First-principles data

[r²SCAN+rVV10 with HSE06 band edges] WSeTe/Mo0.75W0.25Te2 bilayer: conduction-band offset (WSeTe minus Mo0.75W0.25Te2) = 0.463 eV